First-principles data

- surface decomposition of TiH(CH<sub>3</sub>)Cl<sub>2</sub>* to Ti(CH<sub>3</sub>)Cl<sub>2</sub>* + H* on the Al termination of Al<sub>3</sub>Ti(110): rev-vdW-DF2 transition-state Ti–H bond length for the bond being broken 3.02 angstrom, magnitude of the imaginary frequency at the transition state in the rigid-slab approximation 526 cm^-1, net QTAIM charge on the adsorbate in the transition state -1.79 e, zero-point energy correction to the forward activation energy -0.09 eV